Calculations on the product complex for the gas-phase ligand-exchange reaction WH2(O)F2 + AlH3 → WH3(O)F + AlH2F (singlet state) with ωB97X-V yield a r_W–Al (extra reactant–reactant bond) of 2.94 angstrom, a Mayer bond order (MBO) of the additional W–Al bond linking the reactants of 0.20, a r_W–H (extra reactant–reactant bond) of 1.87 angstrom, a Mayer bond order (MBO) of the additional W–H bond linking the reactants of 0.50, a r_F–Al (extra reactant–reactant bond) of 1.78 angstrom and a Mayer bond order (MBO) of the additional F–Al bond linking the reactants of 0.68.